When the reaction IrCl(CO)2* → IrCl(CO)* + CO* on Ir(111) precovered with 3.9 CO per nm² (1.03 nm² cell) is calculated with rev-vdW-DF2 (remark: this method missed its lab check on clean surfaces' barriers; the barrier may be too high, as the path starts above the reactants' lowest state), the activation barrier from the adsorbed reactant is 0.44 eV, the reverse activation barrier from the separately adsorbed products is 0.56 eV and the energy of the transition state less that on the clean surface, both relative to the gas is 0.32 eV.
When the reaction Ru(C6H6)(chd)* → Ru(cyclo[CCHCHCHCHCH])(chd)* + H* on Ru(10-15) (chd: 1,3-cyclohexadiene) is calculated with RPBE//rev-vdW-DF2, the activation barrier from the adsorbed reactant is 0.28 eV and the energy of the transition state relative to the gas-phase reactant is -0.75 eV.
We ran RPBE//rev-vdW-DF2 on the reaction Al(MeCp)(CH3)2* → Al(MeCp)(CH3)* + CH3* on Al/Sc-terminated Al3Sc(111) and found that its activation barrier from the adsorbed reactant is 0.49 eV and its energy of the transition state relative to the gas-phase reactant is 0.47 eV.
We ran r2SCAN+rVV10//rev-vdW-DF2 on Al(CH3)2F(a) → Al(CH3)F(a) + CH3(a) on the molybdenum (111) surface (remark: the same calculation in rev-vdW-DF2 missed its lab check; the saddle has no imaginary mode on a rigid slab) and found that its activation barrier from the adsorbed reactant is 0.49 eV and its energy of the transition state relative to the gas-phase reactant is -3.09 eV.
We ran optB88-vdW//rev-vdW-DF2 on dissociation of adsorbed SiBr3Cl into SiBr3* and Cl* on Si-terminated NbSi2(10-12) (remark: the same calculation in rev-vdW-DF2 missed its lab check; the path may rise further; only an estimate, as no saddle converged) and found that its activation barrier from the adsorbed reactant is 0.43 eV and its energy of the transition state relative to the gas-phase reactant is -0.19 eV.
We ran optB88-vdW//rev-vdW-DF2 on the reaction CHCC* → CCC* + H* on Si-terminated ZrSi2(021) (axes c < a < b) (remark: the same calculation in rev-vdW-DF2 missed its lab check) and found that its activation barrier from the adsorbed reactant is 1.45 eV.
We ran RPBE//rev-vdW-DF2 on the reaction Ta((CH3)3CN)(N(CH3)2)3(NH2)* → Ta((CH3)3CN)(HN(CH3)2)(N(CH3)2)2(NH)* on N-terminated ε-TaN(10-11) and found that its activation barrier from the adsorbed reactant is 1.37 eV.
When the reaction Al(C2H5)2(acac)* → Al(C2H5)2* + acac* on Al-terminated θ-CuAl2(001) (acac: acetylacetonate) is calculated with rev-vdW-DF2 (remark: this method missed its lab check; the surface itself rearranges; DFT didn't follow the whole path), the activation barrier from the adsorbed reactant is 1.02 eV and the energy of the transition state relative to the gas-phase reactant is -1.00 eV.
When the reaction Ta(N(CH3)2)2* → Ta(CH3NCH2)(N(CH3)2)* + H* on Al-terminated Al3Ta(110) is calculated with r2SCAN+rVV10//rev-vdW-DF2 (remark: the same calculation in rev-vdW-DF2 missed its lab check; the barrier may be too low, as DFT didn't follow the whole path), the activation barrier from the adsorbed reactant is 0.25 eV.
When dissociation of adsorbed SiF3CH3 into SiF2CH3* and F* on Si-terminated TaSi2(10-12) is calculated with rev-vdW-DF2 (remark: this method missed its lab check), the activation barrier from the adsorbed reactant is 0.85 eV and the energy of the transition state relative to the gas-phase reactant is 0.54 eV.
We ran r2SCAN+rVV10//rev-vdW-DF2 on CH2CHCHC* dissociation to CHCHCHC* + H* at the (211) surface of rhodium (remark: the same calculation in rev-vdW-DF2 missed its lab check; the slab's lower magnetic state isn't used) and found that its activation barrier from the adsorbed reactant is 0.54 eV.
When the reaction Ti(N(CH3)2)2Cp(NH)* → Ti(N(CH3)2)2(Cp)* + NH* on N/Ti-terminated TiN(100) is calculated with RPBE//rev-vdW-DF2 (remark: only an estimate, as no saddle converged), the activation barrier from the adsorbed reactant is 1.70 eV.